Within r²SCAN linear response, Monte Carlo, CaMnTc2O6 (R3) is found to have a Curie temperature by linear response of 537 K.